* monoclinic ZrO2 in P21/c, Cl on O's site next to Sc on Zr's site, charge +1, spin 1/2, on the O site with 3 Zr at a mean 2.09 Å, about C1 symmetry, nucleus: Zr with 6 O at 2.03 to 2.28 Å and 1 Cl at 2.54 Å, 4.92 Å from the atom with the most spin: PBEsol on HSE06 geometries (remark: this charge is never the stable one; the isotropic part lacks core polarization) ⁹¹Zr dipolar hyperfine term T (A∥ = a_iso + 2T) -3.87 MHz
* HfZrO₄ in Pc, Sc–H defect pair (Sc_Hf–Hᵢ), polar orthorhombic phase, Hf and Zr in alternate (001) planes, charge -1, spin 1/2, about C1 symmetry, nucleus: Zr with 7 O at 2.04 to 2.29 Å, 3.55 Å from the atom with the most spin: DFT-HSE06 (remark: hardly checked against measurements for such a metal; this charge is never the stable one; the orbital term is left out, and may be large; the isotropic part lacks core polarization) ⁹¹Zr dipolar hyperfine term T (A∥ = a_iso + 2T) -0.62 MHz